DFT results

| compound | theory | remark | Allen-Feldman thermal conductivity at 300 K [W/(m K)] | 300 K thermal diffusivity [mm²/s] |
|---|---|---|---|---|
| amorphous Si52Al20Na16B12 oxide | r²SCAN+rVV10 | a learned potential made the glass; this method failed its lab check; its conductivities tend to be low | 0.793 | 0.445 |
| non-crystalline Zr–Al–Hf–La–O–N (24.7 at.% Zr, 6.6 at.% Al, 5.4 at.% Hf, 1.9 at.% La, 38 at.% O and 23.3 at.% N) | r²SCAN+rVV10 | a learned potential made the glass; this method failed its lab check; its conductivities tend to be low | 0.894 | 0.380 |
| amorphous Sn63Ge27Zn10 oxide | r²SCAN+rVV10 | a learned potential made the glass; this method failed its lab check; its conductivities tend to be low | 0.749 | 0.306 |
| amorphous Sb11Ge10Se79 | r²SCAN+rVV10 | a learned potential made the glass; this method failed its lab check; its conductivities tend to be low | 0.133 | 0.104 |
| non-crystalline Zn–W–Ga–O (24.9 at.% Zn, 8 at.% W, 7.2 at.% Ga and 59.8 at.% O) | r²SCAN+rVV10 | a learned potential made the glass; this method failed its lab check; its conductivities tend to be low | 0.625 | 0.254 |
| non-crystalline GeSiSe (atomic ratio Ge:Si:Se = 44:23:33) | r²SCAN+rVV10 | a learned potential made the glass; this method failed its lab check; its conductivities tend to be low | 0.248 | 0.164 |
| amorphous Sb38Ge20Te23Se19 | r²SCAN+rVV10 | a learned potential made the glass; this method failed its lab check; its conductivities tend to be low | 0.157 | 0.122 |
| non-crystalline Zr–Y–O (22.7 at.% Zr, 12.8 at.% Y and 64.5 at.% O) | r²SCAN+rVV10 | a learned potential made the glass; this method failed its lab check; its conductivities tend to be low | 1.02 | 0.409 |
| non-crystalline Hf–Al–Si–O–N (16.6 at.% Hf, 15.8 at.% Al, 8.1 at.% Si, 32.8 at.% O and 26.8 at.% N) | r²SCAN+rVV10 | a learned potential made the glass; this method failed its lab check; its conductivities tend to be low | 0.821 | 0.345 |
| non-crystalline Si–Na–K–O (22.2 at.% Si, 15.6 at.% Na, 6.7 at.% K and 55.6 at.% O) | r²SCAN+rVV10 | a learned potential made the glass; the cells have voids; this method failed its lab check; its conductivities tend to be low | 0.652 | 0.342 |
| amorphous Sn64Ga36 oxide | r²SCAN+rVV10 | a learned potential made the glass; this method failed its lab check; its conductivities tend to be low | 0.849 | 0.340 |
| non-crystalline In–Ga–O (22.8 at.% In, 17.2 at.% Ga and 60 at.% O) | r²SCAN+rVV10 | a learned potential made the glass; this method failed its lab check; its conductivities tend to be low | 0.800 | 0.319 |
| non-crystalline Y–Si–Lu–Hf–O (15.2 at.% Y, 8.2 at.% Si, 7.8 at.% Lu, 5.9 at.% Hf and 62.8 at.% O) | r²SCAN+rVV10 | a learned potential made the glass; this method failed its lab check; its conductivities tend to be low | 0.697 | 0.308 |
| amorphous Hf51Ti35Zr14 oxide | r²SCAN+rVV10 | a learned potential made the glass; this method failed its lab check; its conductivities tend to be low | 0.898 | 0.347 |
| non-crystalline GeSbTeSe (atomic ratio Ge:Sb:Te:Se = 26:29:24:21) | r²SCAN+rVV10 | a learned potential made the glass; this method failed its lab check; its conductivities tend to be low | 0.163 | 0.125 |
| amorphous Ge85Si10La5 oxide | r²SCAN+rVV10 | a learned potential made the glass; this method failed its lab check; its conductivities tend to be low | 0.604 | 0.315 |
| non-crystalline Si–B–Na–O (20 at.% Si, 10 at.% B, 10 at.% Na and 60 at.% O) | r²SCAN+rVV10 | a learned potential made the glass; the cells have voids; this method failed its lab check; its conductivities tend to be low | 0.678 | 0.376 |
| non-crystalline Zr–Al–Y–O (18.5 at.% Zr, 10.9 at.% Al, 6.9 at.% Y and 63.7 at.% O) | r²SCAN+rVV10 | a learned potential made the glass; this method failed its lab check; its conductivities tend to be low | 1.01 | 0.411 |
| non-crystalline Si–B–P–O (24.4 at.% Si, 8.3 at.% B, 1.7 at.% P and 65.6 at.% O) | r²SCAN+rVV10 | a learned potential made the glass; the cells have voids; this method failed its lab check; its conductivities tend to be low | 0.798 | 0.499 |
| non-crystalline Zr–Ba–O (28.8 at.% Zr, 6.8 at.% Ba and 64.4 at.% O) | r²SCAN+rVV10 | a learned potential made the glass; this method failed its lab check; its conductivities tend to be low | 0.813 | 0.358 |
| non-crystalline Si–B–P–Li–O (20.1 at.% Si, 9 at.% B, 3.6 at.% P, 3.2 at.% Li and 64.2 at.% O) | r²SCAN+rVV10 | a learned potential made the glass; the cells have voids; this method failed its lab check; its conductivities tend to be low | 0.806 | 0.465 |
| amorphous Ti56Ta37Lu7 oxide | r²SCAN+rVV10 | a learned potential made the glass; this method failed its lab check; its conductivities tend to be low | 0.832 | 0.343 |
| non-crystalline Zn–Sn–Si–O (21.5 at.% Zn, 12.1 at.% Sn, 6.9 at.% Si and 59.5 at.% O) | r²SCAN+rVV10 | a learned potential made the glass; this method failed its lab check; its conductivities tend to be low | 0.732 | 0.290 |
| non-crystalline GeAsSeS (atomic ratio Ge:As:Se:S = 50:17:24:9) | r²SCAN+rVV10 | a learned potential made the glass; this method failed its lab check; its conductivities tend to be low | 0.228 | 0.149 |
| non-crystalline Si–La–Nb–Al–O (14.8 at.% Si, 8.3 at.% La, 6.5 at.% Nb, 4.8 at.% Al and 65.6 at.% O) | r²SCAN+rVV10 | a learned potential made the glass; this method failed its lab check; its conductivities tend to be low | 0.682 | 0.337 |
| amorphous Ti79Al21 oxide | r²SCAN+rVV10 | a learned potential made the glass; this method failed its lab check; its conductivities tend to be low | 1.25 | 0.482 |
| amorphous Hf72Ti28 oxide | r²SCAN+rVV10 | a learned potential made the glass; this method failed its lab check; its conductivities tend to be low | 0.882 | 0.339 |
| non-crystalline Al–Hf–O (31.7 at.% Al, 6.9 at.% Hf and 61.4 at.% O) | r²SCAN+rVV10 | a learned potential made the glass; this method failed its lab check; its conductivities tend to be low | 1.20 | 0.478 |
| non-crystalline Ta–Nb–Zr–Hf–O (16 at.% Ta, 6.2 at.% Nb, 4.4 at.% Zr, 3 at.% Hf and 70.4 at.% O) | r²SCAN+rVV10 | a learned potential made the glass; this method failed its lab check; its conductivities tend to be low | 0.740 | 0.325 |
| non-crystalline Ti–Zr–Te–O (11.7 at.% Ti, 2 at.% Zr, 19.7 at.% Te and 66.7 at.% O) | r²SCAN+rVV10 | a learned potential made the glass; this method failed its lab check; its conductivities tend to be low | 0.664 | 0.303 |
| amorphous Si65N25H10 at 2.596 g/cm³ | r²SCAN+rVV10 | a learned potential made the glass; this method failed its lab check; its conductivities tend to be low | 0.806 | 0.421 |
| amorphous N40Si35H25 at 2.062 g/cm³ | r²SCAN+rVV10 | a learned potential made the glass; this method failed its lab check; its conductivities tend to be low | 0.715 | 0.435 |